First-principles data

| compound | system | method | remark | result |
|---|---|---|---|---|
| isolated neutral Ta–Au diatomic system | lowest electronic state found, head-on collision, by centre-of-mass energy | scalar-relativistic LDA | not checked against measurements; lacks spin-orbit coupling, which matters here | distance of closest approach r_0 at E = 1 eV 1.881 Å; distance of closest approach r_0 at E = 3 eV 1.814 Å; distance of closest approach r_0 at E = 10 eV 1.669 Å; distance of closest approach r_0 at E = 30 eV 1.476 Å; distance of closest approach r_0 at E = 100 eV 1.229 Å; distance of closest approach r_0 at E = 300 eV 1.001 Å |
| isolated neutral Sc–Ni diatomic system | lowest electronic state found, head-on collision, by centre-of-mass energy | scalar-relativistic ωB97M-V | not checked against measurements | distance of closest approach r_0 at E = 1000 eV 0.510 Å; distance of closest approach r_0 at E = 3000 eV 0.3443 Å |
| isolated neutral N–Te diatomic system | lowest electronic state found, head-on collision, by centre-of-mass energy | scalar-relativistic MP2 | not checked against measurements | distance of closest approach r_0 at E = 1 eV 1.506 Å; distance of closest approach r_0 at E = 3 eV 1.444 Å; distance of closest approach r_0 at E = 10 eV 1.318 Å; distance of closest approach r_0 at E = 30 eV 1.151 Å; distance of closest approach r_0 at E = 100 eV 0.909 Å; distance of closest approach r_0 at E = 300 eV 0.672 Å |
| isolated neutral P–S diatomic system | lowest electronic state found, head-on collision, by centre-of-mass energy | scalar-relativistic r2SCAN | not checked against measurements | distance of closest approach r_0 at E = 1000 eV 0.4232 Å; distance of closest approach r_0 at E = 3000 eV 0.2573 Å |
| isolated neutral Li–Ne diatomic system | lowest electronic state found, head-on collision, by centre-of-mass energy | scalar-relativistic Hartree-Fock | not checked against measurements | distance of closest approach r_0 at E = 1000 eV 0.1731 Å; distance of closest approach r_0 at E = 3000 eV 0.0871 Å |
| pair of neutral Ga atoms in vacuum | lowest electronic state found, head-on collision, by centre-of-mass energy | scalar-relativistic ωB97M-V | not checked against measurements | distance of closest approach r_0 at E = 1000 eV 0.569 Å; distance of closest approach r_0 at E = 3000 eV 0.3963 Å |
| isolated neutral Cu–Re diatomic system | lowest electronic state found, head-on collision, by centre-of-mass energy | scalar-relativistic CCSD(T) | not checked against measurements; lacks spin-orbit coupling, which matters here; less sure, as one determinant describes the pair poorly | distance of closest approach r_0 at E = 10 eV 1.591 Å; distance of closest approach r_0 at E = 100 eV 1.086 Å |
| isolated neutral La–Ir diatomic system | lowest electronic state found, head-on collision, by centre-of-mass energy | scalar-relativistic PBE0 | not checked against measurements | distance of closest approach r_0 at E = 1000 eV 0.769 Å; distance of closest approach r_0 at E = 3000 eV 0.569 Å |